{"compound": "Pd₁₀CaBa", "space_group": "Pmmm, orthorhombic", "method": "BLYP", "density of states within about 0.4 eV of the Fermi level [states/eV per atom]": 0.852}
{"compound": "Nb₂ZrSi₂C₅", "space_group": "P3m1, trigonal", "system": "B dopant on a Si site (site 2 of 2), substituted fraction x = 1/8", "method": "DFT-r2SCAN", "density of states within about 0.4 eV of the Fermi level [states/eV per atom]": 0.226}
{"compound": "W₆Si₃C₂N", "space_group": "P2, monoclinic", "method": "DFT-r2SCAN", "density of states within about 0.4 eV of the Fermi level [states/eV per atom]": 0.442, "shear modulus (Hill average) [GPa]": 102.2, "Young's modulus (Hill average) [GPa]": 271.6, "energy of mixing from W2SiN and W2SiC in the Pmm2 structure [meV/atom]": -11.92, "Poisson's ratio (Hill average)": 0.330, "longitudinal speed of sound in a polycrystal [km/s]": 5.551}
{"compound": "In₂Pd₅Sc", "space_group": "I4/mmm, tetragonal", "method": "DFT-r2SCAN", "density of states within about 0.4 eV of the Fermi level [states/eV per atom]": 0.308}
{"compound": "TaRhP", "space_group": "P31m", "system": "neutral P vacancy (3-fold site), 27-atom cell", "method": "TM", "density of states within about 0.4 eV of the Fermi level [states/eV per atom]": 0.669}
{"compound": "Pd₃Rh", "space_group": "Pm3̄m, cubic", "method": "DFT (LDA)", "density of states within about 0.4 eV of the Fermi level [states/eV per atom]": 1.702}
{"compound": "AlNb₂", "space_group": "I4/mcm, tetragonal", "method": "WC", "density of states within about 0.4 eV of the Fermi level [states/eV per atom]": 0.733}
{"compound": "Mo₂TiWSe₈", "space_group": "Pmm2, orthorhombic", "system": "neutral Se vacancy (next to 2 Mo and 1 Ti), 24-site supercell", "method": "OFR2", "density of states within about 0.4 eV of the Fermi level [states/eV per atom]": 0.248}
{"compound": "ScYSe₂", "space_group": "R3m, rhombohedral", "system": "neutral H in an interstitial position, 28-site supercell", "method": "v2-sregTM", "density of states within about 0.4 eV of the Fermi level [states/eV per atom]": 0.474}
{"compound": "Sc2TaRh9", "space_group": "P4/mmm", "system": "neutral Ta vacancy, 48-atom cell", "method": "OFR2", "density of states within about 0.4 eV of the Fermi level [states/eV per atom]": 0.953}
{"compound": "Sr2Ir4ZnSn3", "space_group": "P-4m2", "method": "DFT-HSE06", "density of states within about 0.4 eV of the Fermi level [states/eV per atom]": 0.329}
{"compound": "Ge2SbS3", "space_group": "P-1", "system": "Se substituting for Sb, 1 in 6", "method": "r2SCAN+rVV10", "density of states within about 0.4 eV of the Fermi level [states/eV per atom]": 0.171}
{"compound": "CoPTe", "space_group": "Pmn2₁, orthorhombic", "system": "neutral antisite Te on the P sublattice, 24-site supercell", "method": "DFT-PBEsol", "density of states within about 0.4 eV of the Fermi level [states/eV per atom]": 0.372}
{"compound": "IrAl2O6", "space_group": "P42/mnm", "system": "neutral Al-on-Ir antisite, 36-atom cell", "method": "DFT-r2SCAN", "density of states within about 0.4 eV of the Fermi level [states/eV per atom]": 0.367}
{"compound": "Mg3ScNi4", "space_group": "P4/mmm", "system": "neutral Ni vacancy (next to 8 Mg and 6 Ni), 32-atom cell", "method": "DFT (LDA)", "remark": "doubtful: the average over energy may be far from the value at the Fermi level itself, and can even change the other way", "density of states within about 0.4 eV of the Fermi level [states/eV per atom]": 0.534}
{"compound": "Ir₂RuTiO₈", "space_group": "Imm2, orthorhombic", "method": "WC", "density of states within about 0.4 eV of the Fermi level [states/eV per atom]": 0.488}
{"compound": "CuNi₃Ca₂Si₂", "space_group": "P3m1, trigonal", "system": "neutral N in an interstitial position, 32-site supercell", "method": "vdW-DF2", "density of states within about 0.4 eV of the Fermi level [states/eV per atom]": 0.488}
{"compound": "Pt₃Ti₂S₅Se₅", "space_group": "P3m1, trigonal", "system": "neutral S vacancy (site 3 of 5), 45-site supercell", "method": "rVV10", "density of states within about 0.4 eV of the Fermi level [states/eV per atom]": 0.412}
{"compound": "Sn₄PdIr₂", "space_group": "R3̄m, rhombohedral", "system": "Pb dopant on a Sn site (6-fold site), substituted fraction x = 1/16", "method": "OFR2", "density of states within about 0.4 eV of the Fermi level [states/eV per atom]": 0.434}
{"compound": "SnAuSb", "space_group": "P3m1, trigonal", "system": "neutral Sb vacancy, 27-site supercell", "method": "DFT-HSE06", "density of states within about 0.4 eV of the Fermi level [states/eV per atom]": 0.416}
{"compound": "Cu₂AgAu₄", "space_group": "Pbam, orthorhombic", "system": "neutral antisite Au on the Ag sublattice, 28-site supercell", "method": "HSE03", "density of states within about 0.4 eV of the Fermi level [states/eV per atom]": 0.265}
{"compound": "ScTe", "space_group": "P63/mmc", "system": "(11-20) surface, 4.1 Å film", "method": "DFT-r2SCAN", "density of states within about 0.4 eV of the Fermi level [states/eV per atom]": 0.806}
{"compound": "AlCuCaBa", "space_group": "R3m, rhombohedral", "system": "In dopant on an Al site, substituted fraction x = 1/7", "method": "DFT-PBEsol", "density of states within about 0.4 eV of the Fermi level [states/eV per atom]": 0.915}
{"compound": "WP2", "space_group": "Cmc21", "system": "Ca substituting for W, 1 in 12", "method": "DFT-PBEsol", "density of states within about 0.4 eV of the Fermi level [states/eV per atom]": 0.238}